Simulation summary

At the r²SCAN level, ordered ZnTe₀.₅Se₀.₅ (No. 115) shows a G of 27 GPa and an elastic modulus of 70 GPa.
At the r²SCAN level, Zr₂Mn₃Ni (No. 194) shows a G of 77 GPa and an elastic modulus of 186 GPa.
At the r²SCAN level, LaCuSi (P63/mmc) shows a G of 48 GPa and an elastic modulus of 121 GPa.
According to r²SCAN, TiTaN (No. 129) has a G of 100 GPa and an elastic modulus of 265 GPa.
At the r2SCAN+U level, aluminum orthovanadate (No. 2) shows a G of 60 GPa and an elastic modulus of 155 GPa.
According to r²SCAN, Fe13Sn2 (P-1) has a G of 69 GPa and an elastic modulus of 179 GPa.
At the r²SCAN level, CuAl₅ (No. 123) shows a G of 41 GPa and an elastic modulus of 110 GPa.
According to r²SCAN, Zr₆ZnSb₂ (No. 189) has a G of 65 GPa and an elastic modulus of 165 GPa.
According to r²SCAN, Sr₃Pt₃Si (No. 59) has a G of 18 GPa and an elastic modulus of 47 GPa.
According to r²SCAN, Ta₅As₄ (No. 87) has a G of 80 GPa and an elastic modulus of 200 GPa.
According to r2SCAN+U, BaNi₃V₂O₈(OH)₂ (No. 166) has a G of 41 GPa and an elastic modulus of 108 GPa.
According to r2SCAN+U, LiMnVO₄ (No. 91) has a G of 55 GPa and an elastic modulus of 143 GPa.